Compound; Space group; System; Theory; Remark; Result
InP (indium phosphide); F4̄3m, #216; V_In defect at the 90° Shockley partial with In core, Burgers vector 1/6⟨112⟩, line along ⟨110⟩, glide plane (111), core structure: glide set, with the double-period reconstruction, one defect per 16.7 Å of line; HSE06 on r²SCAN geometries; "the same calculation in r2SCAN missed its lab check in Si; includes the potential of a charged line, which depends on the cell; a neighbour fills the vacancy at the core or in the bulk"; binding energy to the dislocation in charge state +1 (positive = attractive) 2.30 eV
bare MgO(100); -; "band of the antisymmetric deformation of CH3 bonded to N (mixed with the antisymmetric deformation of CH3 bonded to Si; 4 modes per cell) at the reacting site after the step SiMe3(NMe2) → SiMe3* + NMe2*, 1.4 nm² cell"; r²SCAN+rVV10; "such values missed their lab check in r2SCAN+rVV10; the product may have lower forms"; "ω_harm (lowest mode of the band) 1461 cm⁻¹; harmonic vibrational frequency of the band's highest mode 1503 cm⁻¹"
B₂H₆ on free-standing single-layer h-BN; -; not dissociated, surface concentration 0.74E14 cm-2; rev-vdW-DF2//r²SCAN+rVV10; not checked against measurements; adsorption energy, negative when adsorption is favourable -0.23 eV
C; Fd-3m; Sn on C's site next to a vacancy of C, charge 0, spin 1, about D3d symmetry, nucleus: Sn with 6 C at 2.09 Å, part of the defect, 2.09 Å from the atom with the most spin; DD-PBE0 on HSE06 geometries; the isotropic part lacks core polarization; "isotropic component of the tin-119 hyperfine tensor 950 MHz; anisotropic part (A∥ − a)/2 of the ¹¹⁹Sn hyperfine interaction -16.0 MHz"
additional Be atom in organosilicate glass (SiCOH) with a 25% fraction of CH₂ bridging groups; -; Fermi level at the middle of the band gap; PBEsol on r²SCAN geometries; "not checked against measurements; the glass is a bond-switching model; no lower charge was tried"; preferred charge state 0.00 e
Ga-Zn-O in the amorphous phase (Ga:Zn at. ratio 1:1); -; Ga atom (bonded to 4 O at 1.81 to 1.99 Å), defect-free quenched configuration #4; HSE06 on r²SCAN geometries; "such values missed their lab check; a learned potential made the glass"; ⁷¹Ga C_Q 30.5 MHz
short-circuited Mo(110)/ZrO₂(001)/Mo(110) capacitor with a polar Pca2_1 film; -; 8 cation planes thick, bcc Mo strained to fit the film, abrupt single-domain model, polarization counted from cubic fluorite, with 1/2 F added for each outermost cation at its top interface, at the top electrode; r²SCAN+rVV10; "this method missed its lab check; includes any change in the interface's bonding"; "ΔΦB for electrons (P away from electrode − P toward electrode) -0.08 eV; effective electrode screening length (λ_eff) -0.006 Å"
In-Zn-O in the amorphous phase (In:Zn at. ratio 5:1); -; "O atom (bonded to 1 In and 3 Zn; 3.92 Å from the defect) at interstitial H (charge -1; as a hydroxyl; nearest metals Zn at 2.5 Å, Zn at 2.7 Å, In at 2.8 Å, In at 2.8 Å and In at 2.9 Å)"; r2SCAN; "such values missed their lab check; a learned potential made the glass; it may ionize in a larger cell; metals trap two of the electrons, and in HSE06 such forms are almost never as stable as charge +1"; "¹⁷O QCC (C_Q) 2.74 MHz; η (EFG) 0.86"
fragmentation of adsorbed Ni(CH₂CHCH₂)(CH₂CHCH) into Ni(CH₂CHCH₂) and CH₂CHCH adspecies on Al-terminated NiAl(100); -; -; RPBE//rev-vdW-DF2; -; forward activation barrier from the adsorbed reactant 0.59 eV
free-standing ZrO₂ slab (parent phase: polar orthorhombic Pca21, orientation: (101), cation layers: 8); -; Ps ∥ c, each face modified by 1 × (3 O out, 2 N in) per 37 Å² cell, faces labeled by P as cut; r²SCAN+rVV10; "not checked against measurements; the film left that phase as it relaxed, and what it became depends on the search"; "excess stress per surface in the direction of the 5.06 Å cell edge (positive values tensile) -3.61 N/m; excess stress per surface transverse to the 5.06 Å cell edge (positive values tensile) 6.85 N/m; magnitude of the shear component of the excess stress per face along the 5.06 Å axis 0.01 N/m"
pristine palladium (111) substrate; -; "Ti atom (in C6H18N3Ti; bonded to 3 N, and to 3 Pd of the surface) of the adsorbed product of the step Ti(NMe2)4 → Ti(NMe2)3* + NMe2*, adsorption density 0.95 nm⁻²"; PBEsol ΔSCF on r²SCAN+rVV10 geometries; "not checked against measurements; the product may have lower forms; less sure for a transition metal in a compound"; core-level Ti 2p3/2 binding-energy shift (relative to Ti bonded to 4 N in gaseous Ti(NMe2)4, after adding the adsorbate-free surface's work function) 0.00 eV
monoclinic HfO₂; P2₁/c, #14; Ta_Hf-Sr_Hf complex, charge -2, spin 1/2, about C1 symmetry, nucleus: Hf with 7 O at 2.05 to 2.23 Å, 3.4 Å from the atom with the most spin; DD-PBE0 on HSE06 geometries; "hardly checked against measurements for such a metal; the isotropic part lacks core polarization"; "¹⁷⁷Hf Fermi contact hyperfine interaction 19.3 MHz; ¹⁷⁷Hf anisotropic hyperfine parameter b (A∥ = a + 2b) -0.34 MHz"
Ti₂N (titanium nitride); P4₂/mnm, #136; bound I–vacancy pair, with the vacancy on the N site,, 8 Ti and 3 N around the I atom, Ti of the host moved out of lattice position; r2SCAN; -; "lowest of the three local vibrational mode energies of I (host atoms fixed) 19 meV; I vibrational energy ħω (middle of three modes, frozen host lattice) 25 meV; highest vibrational mode energy ħω of I (host atoms fixed) 31 meV"
In-Zn-O in the amorphous phase (In:Zn at. ratio 1:1); -; "In atom (with a share of the trapped electrons; neighbours O at 2.15, 2.26, 2.28 and 2.31 Å; nearest metal Zn at 2.63 Å; 3.48 Å from the defect) at interstitial H (charge -1; as a hydroxyl; nearest metals Zn at 2.5 Å, Zn at 2.5 Å, In at 2.6 Å, In at 2.9 Å and In at 3.1 Å)"; r2SCAN; "a learned potential made the glass; it may ionize in a larger cell; metals trap two of the electrons, and in HSE06 such forms are almost never as stable as charge +1; includes a lasting rearrangement of the glass"; ns(defect) − ns(no defect) within the same atom's sphere 0.14
elementary reaction cyclo[CH₂CH₂CH₂CH₂CH₂CH₂CH₂CH₂]_ads → cyclo[CH₂CH₂CH₂CH₂CH₂CH₂CH₂CH]_ads + H_ads over Al/Cu-terminated eta2-CuAl(001) (axis setting b < c < a); -; -; rev-vdW-DF2; -; "C-H bond length in the transition state (breaking bond) 1.67 Å; absolute value of the transition-state imaginary frequency, frozen slab 1021 cm⁻¹; net atomic Bader charges summed over the adsorbate in the transition state -0.65 e; E_ZPE(TS) − E_ZPE(IS) -0.18 eV"
the gas-phase insertion Si(CH3)4 + GeH2 → CH3GeH2Si(CH3)2CH3; -; -; ωB97X-D3(BJ); -; "reacting Si-C bond length in reactant 1 1.88 Å; Mayer bond order in reactant 1 of the Si–C bond involved in the reaction 1.12; first reactant's Hirshfeld charge on silicon 0.39 e"